B8 barium monoxide (11-24) surface / r2SCAN+rVV10 / ionization potential: 3.17 eV [experiment: BaO (Fm-3m): ionisation energy = 5 eV (photoemission threshold)]
Ba4BiCe2NbO12 (0001) surface (space group R-3) / DFT (r2SCAN) / ionization potential: 3.30 eV
Gd2YO3ClF2 (space group P-3m1), (0001) surface / r2SCAN+rVV10 / ionization potential: 8.45 eV
GaLi7N6Zn4 (310) surface (space group C222) / DFT (r2SCAN) / ionization potential: 3.64 eV
Ba3FeSi2O8 (space group C2/m), (010) surface / DFT (r2SCAN) / ionization potential: 3.55 eV
marcasite LiO2 (space group Pnnm), (101) surface / DFT (r2SCAN) / ionization potential: 4.57 eV
ZnIn2SnN4 (space group Pmn21), (110) surface / r2SCAN+rVV10 / ionization potential: 5.54 eV
Ca2Ga2LaO8Y (12-1) surface (space group P21/m) / DFT (r2SCAN) / ionization potential: 5.71 eV
tin(IV) sulfide (100) surface (space group Pnma) / r2SCAN+rVV10 / ionization potential: 6.74 eV [experiment: SnS2 (P-3m1): ionisation energy = 6.44 eV (single crystal, 300 K, slight surface contamination, possible band bending, XPS)]
Mn2Ti2F15 (space group P21), (101) surface / r2SCAN+U+rVV10 / ionization potential: 9.49 eV
AgAu2NbTe4 (001) surface (space group P-42m) / r2SCAN+rVV10 / ionization potential: 4.18 eV
BiO6PZn2 (212) surface (space group Pnma) / DFT (r2SCAN) / ionization potential: 6.84 eV
W3Sb2O12 (space group R32), (0001) surface / r2SCAN+U+rVV10 / ionization potential: 6.69 eV
lanthanum hafnium oxide (001) surface (space group P21) / DFT (r2SCAN) / ionization potential: 5.75 eV
As2Ca9Se6 (2-1-12) surface (space group P-31m) / DFT (r2SCAN) / ionization potential: 4.01 eV
PdPS (space group Pbcn), (100) surface / r2SCAN+rVV10 / ionization potential: 5.89 eV
As2Ga4O9 (111) surface (space group Cccm) / DFT (r2SCAN) / ionization potential: 6.46 eV
Li3Se4TiTl (101) surface (space group Pnma) / r2SCAN+rVV10 / ionization potential: 5.20 eV
Al3C3Sc (011) surface (space group Pnma) / r2SCAN+rVV10 / ionization potential: 4.13 eV
Cs2SnTe4Zr (100) surface (space group Pbcm) / r2SCAN+rVV10 / ionization potential: 3.85 eV
HfLiN6NaZr3 (2-1-14) surface (space group P3112) / DFT-PBEsol / ionization potential: 3.99 eV
bismite (bismuth trioxide), (010) surface / DFT (r2SCAN) / ionization potential: 5.26 eV
karrooite (magnesium dititanate), (023) surface / DFT (r2SCAN) / ionization potential: 7.13 eV
CaCuGe2O6 (010) surface (space group C2/c) / r2SCAN+U+rVV10 / ionization potential: 7.08 eV
Mn2Cr5SbO12 (space group P-1), (10-2) surface / r2SCAN+U / ionization potential: 4.17 eV
AsPRuSi (100) surface (space group Pnma) / DFT (r2SCAN) / ionization potential: 5.33 eV
AgAuLi2O2 (100) surface (space group Fmmm) / DFT (r2SCAN) / ionization potential: 4.63 eV
O5PaV (011) surface (space group P21/c) / DFT (r2SCAN) / ionization potential: 8.02 eV
H2RbZn (111) surface (space group P4/mbm) / r2SCAN+rVV10 / ionization potential: 2.64 eV
Na4Se5Zn3 (001) surface (space group Pnma) / DFT (r2SCAN) / ionization potential: 4.08 eV
beta-ClHOZn (001) surface / DFT (r2SCAN) / ionization potential: 6.90 eV
famatinite Cu3S4Sb (001) surface (space group I-42m) / r2SCAN+rVV10 / ionization potential: 4.98 eV